AgAu3Cu2Ga4 (No. 38)
functional: PET-OMat-S (machine-learned potential)
frequency of the highest optical mode at Γ in the computed cell: 216.4 cm⁻¹
ΔH_mix relative to Ag2CuGa2 (I4mm) and Au2CuGa2 (I4mm): -2.951 meV/atom

Zr5Ge3N (No. 193), B_{N}, substitution level 1/4
functional: r²SCAN
substitutional energy: 2.80 eV

Hf3SnSe6Te2 (Cm), sheet, 1 layer
functional: HSE06+D3(BJ)
average DOS within approximately ±0.2 eV of the Fermi level: 0.077 states/eV per atom

Ta2SnO6 (No. 12)
functional: r²SCAN
ΔEf: -2.63 eV per atom

Pd3Ag (Cmmm), neutral Ag-on-Pd antisite (next to 2 Ag and 10 Pd), 32-atom cell, Ag-rich
functional: r²SCAN
defect formation energy: -0.15 eV

Pd2AuCu2 (001) surface (No. 12), t_film = 8.6 Å
functional: HSE06
computed energy band gap: 0.00 eV

Ca2Pd6Ga (No. 12), Zn_{Pd} (11-fold site), substitution level 1/24
functional: HSEsol
average DOS within approximately ±0.4 eV of the Fermi level: 0.256 states/eV per atom

Ca4H3F5 (No. 215)
functional: PBEsol+D3
polycrystalline longitudinal elastic wave velocity vl: 6.604 km s⁻¹
transverse acoustic velocity vT in polycrystalline form: 3.731 km s⁻¹
θD^el: 525.3 K

Ag2AlBO4 (I-4), (100) surface, 4.8 Å film
functional: MACE-MPA-0 (machine-learned potential)
surface energy per unit area: 0.88 J m⁻²

CaBi, film, in (10-10) orientation,, ca. 13 Å thick, outermost calcium exchanged for magnesium
functional: r²SCAN
electron work function: 4.22 eV

WIr8 (001) surface (No. 139), t_film = 7.7 Å
functional: PBEsol
average DOS within approximately ±0.2 eV of the Fermi level: 1.248 states/eV per atom

Al3B3As4Sb2 (No. 156)
functional: SevenNet-l3i5 (machine-learned potential)
ΔEf: 0.04 eV per atom